We ran r2SCAN on TiCoAl₂ in Cmcm and found that its formation energy per atom is -0.4 eV per atom.
We ran r2SCAN+rVV10 with independent particles and HSE06's gap, where absorption reaches 1 per μm on BaBiO₂I in Cmcm (gap: HSE06, wavelength: 589, thickness: 500) (remark: by direct transitions alone, 0.46 eV above the indirect gap) and found that its E(α = 1 μm⁻¹) is 4.42 eV.
When FeNi2Zn in I4/mmm is calculated with r2SCAN, the volume is 11 Å³ per atom.
We ran r2SCAN+D4 on BiSb in Cmc21 and found that its formation energy per atom is 0.0 eV per atom.
When Cr₆Re₅C₇ in P6̄m2 is calculated with r2SCAN, the crystallographic density Dx is 12.39 g/cm^3, the formation energy ΔEcp relative to the most competing phases is 92 meV per atom, the energy of cohesion is 6.16 eV per atom and the Fermi-level density of states is 0.36 per eV per atom.
When thallium(I) fluoride in Fm3̄m is calculated with r2SCAN, the K0 is 39 GPa. When TlF (Pbcm) is measured, the bulk modulus is 19.1 GPa.
We ran HSE06 on BaCaP₂Se₆ in P2₁ and found that its calculated energy band gap is 3.1 eV.
When KSrOsTcO₆ in F4̄3m is calculated with r2SCAN, the magnetization M is 0.0 μB per atom.